First-principles data

Pn-3m cuprous oxide (111)/R-3m RbSmO2(0001) heterojunction / r²SCAN+rVV10 with HSE06 band edges (remark: 4f levels left out) / valence-band edge of Cu2O above that of RbSmO2: -0.662 eV / conduction-band edge of Cu2O above that of RbSmO2: -3.59 eV
Im-3m Mo(111) on Pnma BaSi2O5(100) / r²SCAN+rVV10 (remark: this method failed a lab check: work of separation) / work of separation: 0.884 J/m²
hafnium/gallium arsenide (100) / r²SCAN with HSE06 band edges (remark: this method failed a lab check: a barrier's change between two contacts on one III–V crystal; this method failed a lab check: a barrier's change between two nitrides or other such compounds on Si or Ge) / n-type barrier height: 0.567 eV / p-type barrier height: 0.658 eV; vs lab value: Hf on GaAs: Schottky barrier for electrons 0.72 eV (300 K, n-type), Schottky barrier for holes 0.68 eV (300 K, p-type, chemically etched surface, orientation unknown, photoresponse)
Fm-3m La(111) on R-3c Al2O3(0001), fit 2 / r²SCAN+rVV10 / smallest cross-interface atomic separation: 2.53 Å / potential step due to the interface dipole: 0.461 eV